We ran phonons at Γ and the response to a field (r2SCAN+rVV10) on zinc-blende CdTe (F-43m) (temperature: 600, bands: hse06, carriers: electrons, doping: 19) and found that its static dielectric constant used in AMSET is 10.4 and its effective polar optical phonon energy is 21 meV.

When SrZn2O3 (P212121) is calculated with DFT (r2SCAN), the V/N is 15.3 Å³ per atom.

We ran DFT (r2SCAN) on a (100)-oriented surface of FeNiAl5 (Amm2) (non-spin-polarized) and found that its γ_surf is 1.46 J/m^2.

We ran hybrid DFT (HSE06) on AuInO2 (P63/mmc) and found that its calculated bandgap is 1.05 eV.

We ran Boltzmann transport with scattering in proportion to the density of states (r2SCAN's bands fitted to HSE06's, with spin-orbit coupling) on Bi2MgTe4 (R-3m) (temperature: 900, bands: hse06, doping: 20) and found that its Seebeck coefficient at 900 K and an electron concentration of 10²⁰ cm⁻³ with a scattering rate proportional to the density of states is -34 μV K⁻¹ and its Seebeck coefficient α at 900 K for 10²⁰ cm⁻³ hole doping with relaxation time τ ∝ 1/DOS is 69 μV K⁻¹.

When ZnAlSbTe (Pmm2) is calculated with hybrid DFT (HSE06), the calculated bandgap is 1.34 eV.

We ran r2SCAN+rVV10 on a (100)-oriented surface of AgZnInTe3 (Cm) (remark: may be polar) and found that its γ_surf is 0.48 J/m^2.

We ran r2SCAN+rVV10 on V8Sn (I4/mmm) and found that its V/N is 14.1 Å³ per atom.

We ran DFT (r2SCAN) on the (0001) surface of eta-TiNi3 (P63/mmc) (no spin) and found that its γ_surf is 2.43 J/m^2.

When Rb2BaCr2O8 (R-3m) is calculated with r2SCAN+U with independent particles and r2SCAN+U's gap, the Abbe value is 10.5, the difference in optical absorption threshold between polarizations is 0.00 eV, the high-frequency dielectric constant ε_∞ in the independent-particle approximation is 4.12, the optical absorption coefficient α at 589 nm is 0.00 per μm and the maximum theoretical power conversion efficiency (PCE) of a solar absorber layer 50 nm thick is 1.1 %.

We ran strained cells' stresses (r2SCAN+rVV10) on SrZnO2 (Pnma) (temperature: 300, carriers: electrons, doping: 19) and found that its P-wave modulus M as provided to AMSET is 180 GPa.

When HfGeO4 (I41/a) (gap: HSE06, wavelength: 589, thickness: 500) is calculated with an independent-particle absorption spectrum (r2SCAN+rVV10, shifted to HSE06's gap), the calculated offset of the absorption edge above E_g is 0.24 eV, the real refractive index (589 nm) is 2.03 and the optical birefringence at 589 nm is 0.050.

When the (100) surface of Ag2GeTe2Se (Cmc21) is calculated with r2SCAN+rVV10, the γ_surf is 0.24 J/m^2.

We ran Boltzmann equation in the hybrid HSE06 on Tl2Hg5Te8 (I-4m2) (temperature: 300) and found that its phonon ⟨Γ/ω⟩ at 300 K (HSE06, BTE) is 5.42 % and its κ_C/(κ_P + κ_C) at 300 K (phonon BTE, HSE06) is 12.30 %.

When Hg2BeTe3 (Cmc21) is calculated with r2SCAN+rVV10, the lattice thermal conductivity along the a axis at 300 K from the Boltzmann transport equation with r2SCAN is 0.64 W/m·K, the κ_lat,b (300 K, BTE, r2SCAN) is 0.73 W/m·K, the κ_L,c(300 K) from DFT (r2SCAN) + phonon BTE is 0.78 W/m·K, the phonon mean free path at which the normalized cumulative κ_L reaches 0.5 (BTE with r2SCAN, T = 300 K) is 58.1 nm, the isotopically pure average lattice thermal conductivity at 300 K (r2SCAN, BTE) is 0.72 W/m·K and the four-phonon contribution to the total scattering rate of heat-carrying phonons at 300 K (BTE, r2SCAN) is 31.0 %.

When Ga3BN4 (Pmn21) is calculated with DFT (r2SCAN) (remark: without LO-TO splitting), the highest phonon wavenumber at q = 0 (without LO–TO splitting) is 851 cm⁻¹.

When HfZr2Ni (Cmcm) is calculated with DFT (r2SCAN), the V/N is 19.6 Å³ per atom.

When PuVSi3 (P63/mmc) is calculated with r2SCAN, from the optical spectrum, the plasma frequency ω_p of the free electrons is 1.18 eV.

When Fe5Al4Si (C2/m) (wavelength: 633, thickness: 10) is calculated with DFT (r2SCAN), the smallest principal value of ħω_p is 2.84 eV, the E_p,mid/E_p,max of the three principal plasma energies is 0.99, the 633 nm reflectivity is 49 %, the −Re(ε)/Im(ε) at a wavelength of 633 nm is 0.00, the L* is 74 and the colour coordinate a* is 0.00.

We ran an optimally tuned hybrid with spin-orbit coupling on Ag2AlBS4 (I-4) and found that its calculated bandgap is 3.70 eV.

When Mg3TeSe2 (Cmc21) (temperature: 600, bands: hse06, carriers: holes, doping: 19) is calculated with strained cells' levels (r2SCAN, without spin-orbit coupling), the hole deformation potential is 2.3 eV.

We ran hybrid DFT (HSE06) on fergusonite lutetium niobate and found that its κ_L along a at 300 K (HSE06, BTE) is 4.94 W/m·K, its lattice contribution to the thermal conductivity along b at 300 K (Boltzmann transport, HSE06 hybrid functional) is 3.65 W/m·K, its HSE06 lattice thermal conductivity κ_lat in the c direction at 300 K from the phonon Boltzmann equation is 4.94 W/m·K, its MFP below which phonons contribute 50% of κ_lat at 300 K (HSE06, BTE) is 17.9 nm, its direction-averaged LTC in the isotopically pure limit at 300 K (phonon BTE at the HSE06 level) is 4.53 W/m·K and its proportion of heat-carrying phonon scattering due to 4-phonon interactions at 300 K (Peierls-Boltzmann equation, HSE06 hybrid functional) is 7.7 %.

We ran r2SCAN+rVV10 on YIn2Se4 (R-3m) and found that its V/N is 29.2 Å³ per atom.

We ran hybrid DFT (HSE06) on Mn3Fe3(PO4)4 (P21) and found that its calculated bandgap is 3.94 eV.